Calculated properties

KLiNb2O6 in C2, +1.6% biaxial strain in the (001) plane
functional: PBEsol
remark: doubtful
hole mass (harmonic mean over directions): 1.879 m_e

orthorhombic ordered PbS0.2Se0.8 in Immm
functional: r²SCAN
remark: doubtful
hole mass (harmonic mean over directions): 0.139 m_e

trigonal LaY2LuO6 (lanthanum yttrium lutetium oxide) in P3m1
functional: LAK
hole mass (harmonic mean over directions): 1.408 m_e

tetragonal BaAl2HfO6 (barium aluminum hafnium oxide) in I-42m
functional: revTPSS
hole mass (harmonic mean over directions): 0.943 m_e

monoclinic ordered Hf0.5Zr0.5O2 in Pc, at 10 gigapascals
functional: PBE
hole mass (harmonic mean over directions): 1.622 m_e

monoclinic Ta3VO10 (tantalum vanadium oxide) in Pm
functional: r²SCAN
hole mass (harmonic mean over directions): 2.928 m_e

monoclinic Ge3SeTe2 in C2/m
functional: PBEsol
remark: doubtful: the gap is so narrow that the bands may be inverted
hole mass (harmonic mean over directions): 0.025 m_e

BaSrTi2O6 in I4mm, +2% uniaxial strain along [100]
functional: PBEsol
remark: doubtful
hole mass (harmonic mean over directions): 1.145 m_e

HfTiO4 in C2/m, +1.5% uniaxial strain along [010]
functional: PBE
hole mass (harmonic mean over directions): 1.924 m_e
energy relative to the unstrained cell: 2.046 meV/atom
uniaxial stress, positive in tension: 3.405 GPa

beta-tridymite silicon(IV) oxide in P6_3/mmc, strained +3% in shear between [1-100] and [11-20]
functional: revPBE+D3(BJ)
remark: doubtful
hole mass (harmonic mean over directions): 1.440 m_e

monoclinic AlInGa4As6 (aluminum indium gallium arsenide) in Cm
functional: PBEsol
hole mass (harmonic mean over directions): 0.079 m_e

tetragonal ordered Ba0.5Sr0.5ZrO3 in P4/mmm, +1.6% axial strain in the [100] direction
functional: LAK
remark: doubtful
hole mass (harmonic mean over directions): 1.262 m_e

monoclinic BiSbS3 in C2, ε_biax = +3.6% in the (100) plane, all other strains zero
functional: r²SCAN
hole mass (harmonic mean over directions): 1.196 m_e

orthorhombic CsCu2Cl3 (cesium copper chloride) in Cmcm, biaxially strained by +4.5% in the (001) plane
functional: r²SCAN
remark: doubtful
hole mass (harmonic mean over directions): 4.139 m_e

rocksalt potassium iodide
functional: GLLB-SC
hole mass (harmonic mean over directions): 1.272 m_e

tetragonal LiLaTi2O6 (lithium lanthanum titanium oxide) in P4/mmm
functional: PBE
remark: doubtful
hole mass (harmonic mean over directions): 1.262 m_e

WMo3Te8 in Imm2, +1.5% uniaxial strain along [001]
functional: rVV10
hole mass (harmonic mean over directions): 1.365 m_e
energy relative to the unstrained cell: 1.909 meV/atom
uniaxial stress, positive in tension: 1.515 GPa

Sr2ZrSnO6 in I4/m
functional: LDA
remark: doubtful
hole mass (harmonic mean over directions): 2.348 m_e

rhombohedral ordered Mg0.5Cd0.5SnO3 in R3
functional: PBE
hole mass (harmonic mean over directions): 2.346 m_e
shear modulus (Hill average): 56.48 GPa
Young's modulus (Hill average): 148.3 GPa
elastic constant C11: 256.1 GPa
elastic constant C12: 119.5 GPa

tetragonal PbAl2TiO6 (lead aluminum titanium oxide) in I-42m, at 5 gigapascals
functional: AM05
remark: doubtful
hole mass (harmonic mean over directions): 0.804 m_e

gallium monophosphide, at 3 gigapascals
functional: LDA
hole mass (harmonic mean over directions): 0.217 m_e
observed: GaP (sphalerite, F-43m) at ambient pressure: hole mass = 0.67 m_e

orthorhombic hafnium germanate in Cmmm
functional: MS2
hole mass (harmonic mean over directions): 1.705 m_e

hexagonal Al2NP in P-6m2
functional: PBE
remark: doubtful
hole mass (harmonic mean over directions): 1.210 m_e

orthorhombic SnWO5 (tin tungsten oxide) in Pmc2_1
functional: PBE+U
remark: doubtful
hole mass (harmonic mean over directions): 4.517 m_e

monoclinic ordered LiTa0.5Nb0.5O3 in C2
functional: PBE
remark: doubtful
hole mass (harmonic mean over directions): 1.471 m_e

rhombohedral ordered AlP0.25As0.5Sb0.25 in R3m
functional: PBEsol
hole mass (harmonic mean over directions): 0.261 m_e
shear modulus (Hill average): 37.04 GPa
Young's modulus (Hill average): 94.24 GPa
elastic constant C11: 124.7 GPa
elastic constant C12: 43.33 GPa

CaCd2As2 in P-3m1, -0.5% biaxial strain in the (0001) plane
functional: PBE
remark: doubtful: the gap is so narrow that the bands may be inverted
hole mass (harmonic mean over directions): 0.059 m_e

magnesium monoxide
functional: LDA
hole mass (harmonic mean over directions): 0.837 m_e

orthorhombic YLuAlN3 (yttrium lutetium aluminum nitride) in Imm2, at 4 gigapascals
functional: PBE
hole mass (harmonic mean over directions): 0.393 m_e

tetragonal ordered Ge2.5Si0.5N4 in I-4
functional: WC
remark: doubtful
hole mass (harmonic mean over directions): 1.420 m_e

cubic titanium orthosilicate in F-43m, strained +2.4% in shear between [110] and [001]
functional: PW91
remark: doubtful
hole mass (harmonic mean over directions): 1.580 m_e

hexagonal ordered InGa0.5Al0.5S3 in P-6m2, at 0.5 gigapascals
functional: PBEsol
hole mass (harmonic mean over directions): 0.804 m_e